Computed values

HSE06 + SOC predicts that electrons as charge carriers in cubic Rb2SnBr6 has a thermoelectric power (TEP) at 300 K with doping of 1e+18 per cubic centimetre of -352 μV K⁻¹, a thermoelectric power (TEP) at 300 K with doping of 1e+19 per cubic centimetre of -168 μV K⁻¹ and a thermoelectric power (TEP) at 300 K with doping of 1e+20 per cubic centimetre of -48 μV K⁻¹.
r2SCAN gives KCa(NH2)3 (P21/c) an optical permittivity ε_opt of 2.72, an ionic part of the relative permittivity of 6.29, a real part of the refractive index of 1.65, a double refraction of 0.113, a below-bandgap Fresnel reflectance of 0.060 and an α_el of 10.5 Å³ per formula unit.